Simulation summary

HSE run on HfO8P2Sr (P-3) finished: computed E_gap = 6.0 eV
HSE run on Al5P3As2 (Imm2) finished: computed E_gap = 2.1 eV